{"formula": "monoclinic C19H17N", "sg": "#4", "xc": "r2SCAN+rVV10", "C44 [GPa]": 5.8, "C55 [GPa]": 7.2, "C66 [GPa]": 3.1, "C15 [GPa]": -2.6, "C25 [GPa]": -1.8, "C35 [GPa]": -3.9}